First-principles data

Q: What does r2SCAN+rVV10 give for ZrCp(NMe2)3 adsorbed on hydroxylated bixbyite Y2O3(111), with 3.1 bridging OH per nm² (non-dissociative adsorption, θ = 0.52 nm⁻²)?
A: The shortest bond length between an N atom of the adsorbate and an Y atom of the surface is 2.57 Å, the shortest bond length between an Zr atom of the adsorbate and an O atom of the surface is 2.13 Å, the largest change in Zr–C bond distance upon adsorption is 0.186 Å, the largest change in Zr–N bond distance upon adsorption is 0.123 Å and the largest change in C–N bond distance upon adsorption is 0.018 Å.